Cs3NaCl4 (space group Pm-3m) | DFT-PBEsol (remark: doubtful: the cell and its end members may not have kept one structure) | energy of mixing from NaCl and CsCl in the Fm-3m structure: 90.82 meV/atom